First-principles data

1. W₆ThLa₃O₂₄ (P1): hybrid DFT (HSE06) formation energy from the elements -2.7 eV atom⁻¹
2. clinocervantite (antimony tetroxide), interstitial H atom (Hᵢ): the study of a defect (r2SCAN+rVV10, against HSE06's band edges, with one trapped carrier's self-interaction removed) defect formation enthalpy at mid-gap E_F under the growth conditions most favourable to the defect 0.33 eV
3. AlBe₃N₃ (P3̄1m): DFT (r2SCAN) density 3.13 g/cm³, E_hull (compound itself excluded from the hull) 177 meV per atom, E_coh 5.34 eV atom⁻¹
4. MgAs₂O₆ (Pbcn): hybrid DFT (HSE06) V/N 13 Å3/atom